DFT results

We ran DFT (PBEsol) on the Mn3 Sn1(0001) surface [P63/mmc] (6.4 Å thick layer) and found that its net magnetic moment μ is 1.48 μB/atom.